Simulation summary

Zn2Ti4ON (space group Amm2), m/n superlattice, m = 1, n = 1 by SG4 → electronic DOS in a window of about ±0.4 eV centered on the Fermi energy 0.602 states/eV per atom
Zr4FeCo (space group I422) by DFT (PBEsol) → electronic DOS in a window of about ±0.4 eV centered on the Fermi energy 1.097 states/eV per atom